Computed values

formula & symmetry & system & method & defect formation enthalpy ΔH$_f$ [eV] \\
\hline
half-Heusler IrMnSb & - & V$_{\mathrm{Ir}}$[0], 24-atom cell, from the pure elements & PBEsol & 1.21 \\
PdZnAl4 & I222 & neutral Pd vacancy, under -1.2% of biaxial strain in the (100) plane, 24-atom cell, from the pure elements & MACE-MPA-0 (machine-learned potential) & 2.21 \\